CoCu3 (P4/mmm); DFT-LDA; E_form 0.10 eV/atom
ordered Hf1.5Ti0.5AlC (P3m1), (10-10) in-plane biaxial strain of +1.5%; DFT (PBEsol); volume per atom 16.1 A^3/atom
In2AlSb3 (C2221); r2SCAN meta-GGA; volume per atom 33.1 A^3/atom
CuPbF6 (P-1); HSEsol; calculated energy gap 1.62 eV
RbSn2PCl6 (P4/mmm), +2.4% (100) biaxial strain, out-of-plane dimension fixed; DFT (PBEsol); mean distance to the closest neighbouring atom 2.907 Å; shortest bond length from P to its first coordination sphere 3.787 Å; distance from P to its farthest first-shell neighbor 4.080 Å
Ca4Fe6WO16 (Fmm2); r2SCAN meta-GGA; largest local spin magnetic moment μ_spin 3.970 μB
Al5GaP6 (P31m), (0001) in-plane biaxial strain of -1.6%; DFT (PBEsol); E_strain 6.381 meV per atom; mean in-plane stress σ∥ (positive = tensile) -3.162 GPa
ZrWC2 (Pmm2); DFT-LDA; DOS within ~0.2 eV of EF 0.740 states/eV per atom; average vF 3.045 10⁵ m/s